DFT results

crystal; space group; functional; result
Li8SrSi; R-3m; DFT-r2SCAN; "density 1.31 g/cm³; energy above competing phases 82 meV/atom; cohesive energy 1.97 eV/atom; states at Fermi level 0.46 per eV per atom"
B2 MgAu; Pm-3m; isotropic Eliashberg theory in PBEsol; superconducting temperature by isotropic Eliashberg theory 0.0 K